Computed values

crystal, case, method, remark, result
α-cristobalite SiO2(101) with 4.9 single silanols per nm², "band of the bend of OH bonded to Si (mixed with the Si-O stretch of OH bonded to Si; motion of the slab's own bonds; the higher in wavenumber of 2 such; 4 modes per cell) at the reacting site before the step O-H* + SiPh(OMe)3 → O-SiPh(OMe)2* + MeOH, 1.6 nm² cell", DFT (PBEsol), such values missed their lab check in r2SCAN+rVV10, intensity-weighted mean harmonic frequency 969 cm-1
otherwise H-covered Si(001)-2×1, "band of the Si-H stretch of SiH bonded to Cl and two Si (one mode per cell) at the reacting site before the step Cl* + H* → HCl(g) (with one atom from each of two neighbouring top atoms that aren't dimerised (SiH-Cl and GeH-H); each site atom also has an outer H), 2.4 nm² cell", rev-vdW-DF2, -, vibrational frequency in the harmonic approximation 2086 cm-1
β-Si3N4(0001) with 6.0 NH2 and 6.0 NH per nm², "band of the antisymmetric N-H stretch of hydrogen-bonded NH2 bonded to Si (one mode per cell) at the reacting site after the step N-H* + Hf(MeCp)2Me(OMe) → N-Hf(MeCp)2(OMe)* + CH4, 1.5 nm² cell", r²SCAN+rVV10, such values missed their lab check in r2SCAN+rVV10; the product may have lower forms, vibrational frequency in the harmonic approximation 3601 cm-1; harmonic wavenumber with deuterium substituted for hydrogen 2654 cm-1